Computed values

DFT-r2SCAN run on BeB6C in C2/m finished: magnetization M = 0.00 μ_B/atom
DFT-r2SCAN run on intermetallic Cs4Li2Pr4Bi5 in P-3m1 (remark: 4f moments left out) finished: magnetization M = 0.06 μ_B/atom
r2SCAN+U run on FeO (iron oxide) in C2/c finished: transport spin polarization for the optimal current direction = 0.0 %, largest altermagnetic splitting between spin-up and spin-down bands = 0.00 eV, average altermagnetic spin splitting = 0.000 eV
DD-RSH-CAM with spin-orbit coupling run on SnO2 in Imm2 finished: computed minimum direct energy gap less the fundamental gap with the dielectric-dependent range-separated hybrid DD-RSH-CAM = 0.00 eV